CaGeF6 (Fm-3m) by DFT (r2SCAN) => mean Bader charge on calcium atoms 1.74 e, mean Bader charge on germanium atoms 2.84 e, mean Bader charge on fluorine atoms -0.76 e
silver zinc fluoride (Ag3ZnF7) (Cm) by DFT (r2SCAN) => mean Bader charge on silver atoms 1.12 e, mean Bader charge on zinc atoms 1.51 e, mean Bader charge on fluorine atoms -0.70 e
ZnIn5Se8 (F-43m) by r²SCAN+rVV10 => mean Bader charge on zinc atoms 0.83 e, mean Bader charge on indium atoms 1.18 e, mean Bader charge on selenium atoms -0.84 e
lead ruthenium chloride (Pb2RuCl8) (C2/m) by r²SCAN+rVV10 => mean Bader charge on lead atoms 1.37 e, mean Bader charge on ruthenium atoms 1.41 e, mean Bader charge on chlorine atoms -0.52 e
Gd(OH)S (P2_1/m) by DFT (r2SCAN) => mean Bader charge on gadolinium atoms 2.08 e, mean Bader charge on oxygen atoms -1.33 e, mean Bader charge on hydrogen atoms 0.59 e, mean Bader charge on sulfur atoms -1.33 e
Sr2Pd4Zn3In intermetallic (P-4m2) by DFT (r2SCAN) => mean Bader charge on strontium atoms 1.41 e, mean Bader charge on palladium atoms -0.86 e, mean Bader charge on zinc atoms 0.11 e, mean Bader charge on indium atoms 0.29 e
C10H14N2O4S (P-1) by r²SCAN+rVV10 => mean Bader charge on carbon atoms 0.58 e, mean Bader charge on hydrogen atoms 0.08 e, mean Bader charge on oxygen atoms -1.19 e, mean Bader charge on nitrogen atoms -1.32 e, mean Bader charge on sulfur atoms 0.40 e
Ir2Cu2Zn5 intermetallic (P-1) by DFT (r2SCAN) => mean Bader charge on iridium atoms -0.97 e, mean Bader charge on copper atoms 0.02 e, mean Bader charge on zinc atoms 0.38 e
ScCoSn intermetallic (P4/nmm) by DFT (r2SCAN) => mean Bader charge on scandium atoms 1.51 e, mean Bader charge on cobalt atoms -0.64 e, mean Bader charge on tin atoms -0.87 e
Ca2Ag5 intermetallic (Ibam) by DFT (r2SCAN) => mean Bader charge on calcium atoms 1.38 e, mean Bader charge on silver atoms -0.55 e
CaY4Bi5 intermetallic (Immm) by r²SCAN+rVV10 => mean Bader charge on calcium atoms 1.39 e, mean Bader charge on yttrium atoms 1.70 e, mean Bader charge on bismuth atoms -1.64 e
SrB2O4 (Cc) by DFT (r2SCAN) => mean Bader charge on strontium atoms 1.68 e, mean Bader charge on boron atoms 2.41 e, mean Bader charge on oxygen atoms -1.63 e
cesium cadmium sulfide (Cs6CdS4) (P6_3mc) by r²SCAN+rVV10 => mean Bader charge on cesium atoms 0.76 e, mean Bader charge on cadmium atoms 0.81 e, mean Bader charge on sulfur atoms -1.34 e
KNb(PO4)2 (C2/c) by DFT (r2SCAN) => mean Bader charge on potassium atoms 0.89 e, mean Bader charge on niobium atoms 2.99 e, mean Bader charge on phosphorus atoms 3.87 e, mean Bader charge on oxygen atoms -1.45 e
CrAg3Au12 intermetallic (P4/mmm) by DFT (r2SCAN) => mean Bader charge on chromium atoms 1.02 e, mean Bader charge on silver atoms 0.29 e, mean Bader charge on gold atoms -0.16 e
barium gold oxide (BaAuO2) (P6_3/mmc) by DFT (r2SCAN) => mean Bader charge on barium atoms 1.62 e, mean Bader charge on gold atoms 0.49 e, mean Bader charge on oxygen atoms -1.06 e
silver nickel scandium fluoride (Ag2NiScF7) (Imm2) by r²SCAN+U => mean Bader charge on silver atoms 0.81 e, mean Bader charge on nickel atoms 1.51 e, mean Bader charge on scandium atoms 2.25 e, mean Bader charge on fluorine atoms -0.77 e
ZrTaAl6 (P4/mmm) by DFT (r2SCAN) => mean Bader charge on zirconium atoms 0.80 e, mean Bader charge on tantalum atoms -0.98 e, mean Bader charge on aluminum atoms 0.03 e
PdAuBi2 intermetallic (P-3m1) by DFT (r2SCAN) => mean Bader charge on palladium atoms -0.43 e, mean Bader charge on gold atoms -0.51 e, mean Bader charge on bismuth atoms 0.47 e
Li4Gd3Pb4 intermetallic (Immm) by DFT (r2SCAN) => mean Bader charge on lithium atoms 0.84 e, mean Bader charge on gadolinium atoms 1.42 e, mean Bader charge on lead atoms -1.90 e
bismuth copper indium selenide (BiCuIn4Se8) (R3m) by r²SCAN+rVV10 => mean Bader charge on bismuth atoms 1.17 e, mean Bader charge on copper atoms 0.48 e, mean Bader charge on indium atoms 1.22 e, mean Bader charge on selenium atoms -0.82 e
Ca2MgRh2In3 (Cm) by DFT (r2SCAN) => mean Bader charge on calcium atoms 1.36 e, mean Bader charge on magnesium atoms 1.37 e, mean Bader charge on rhodium atoms -1.66 e, mean Bader charge on indium atoms -0.26 e
SrAu2Si2 (I4/mmm) by DFT (r2SCAN) => mean Bader charge on strontium atoms 1.44 e, mean Bader charge on gold atoms -1.23 e, mean Bader charge on silicon atoms 0.51 e
cesium sodium scandium fluoride (Cs3Na2ScF9) (P-3m1) by DFT (r2SCAN) => mean Bader charge on cesium atoms 0.92 e, mean Bader charge on sodium atoms 0.90 e, mean Bader charge on scandium atoms 2.23 e, mean Bader charge on fluorine atoms -0.75 e
La2Rh4GeAs3 (P-4m2) by DFT (r2SCAN) => mean Bader charge on lanthanum atoms 1.59 e, mean Bader charge on rhodium atoms -0.56 e, mean Bader charge on germanium atoms 0.10 e, mean Bader charge on arsenic atoms -0.35 e
C12H13CuNO3 (P-1) by r²SCAN+rVV10 => mean Bader charge on nitrogen atoms -1.33 e, mean Bader charge on hydrogen atoms 0.06 e, mean Bader charge on copper atoms 1.21 e, mean Bader charge on carbon atoms 0.25 e, mean Bader charge on oxygen atoms -1.20 e
Ti4C2P (Cmcm) by DFT (r2SCAN) => mean Bader charge on titanium atoms 1.47 e, mean Bader charge on carbon atoms -2.05 e, mean Bader charge on phosphorus atoms -1.78 e
SrRhSn3 intermetallic (I4mm) by DFT (r2SCAN) => mean Bader charge on strontium atoms 1.40 e, mean Bader charge on rhodium atoms -1.06 e, mean Bader charge on tin atoms -0.11 e
sodium silver bromide (Na2Ag2Br5) (Ima2) by r²SCAN+rVV10 => mean Bader charge on sodium atoms 0.88 e, mean Bader charge on silver atoms 0.57 e, mean Bader charge on bromine atoms -0.58 e
SrMg4In4 intermetallic (P4_2/nmc) by DFT (r2SCAN) => mean Bader charge on strontium atoms 1.39 e, mean Bader charge on magnesium atoms 1.38 e, mean Bader charge on indium atoms -1.72 e
wadeite (K2ZrSi3O9) by DFT (r2SCAN) => mean Bader charge on potassium atoms 0.89 e, mean Bader charge on zirconium atoms 2.79 e, mean Bader charge on silicon atoms 3.33 e, mean Bader charge on oxygen atoms -1.62 e
TaNbCo2Sn2 (Pm) by DFT (r2SCAN) => mean Bader charge on tantalum atoms 1.19 e, mean Bader charge on niobium atoms 1.13 e, mean Bader charge on cobalt atoms -1.06 e, mean Bader charge on tin atoms -0.10 e